Calculated properties

YLuAu6 (space group #25) by DFT (PBEsol) -> longitudinal speed of sound in a polycrystal 3.351 km/s, transverse speed of sound in a polycrystal 1.526 km/s, elastic Debye temperature 192.5 K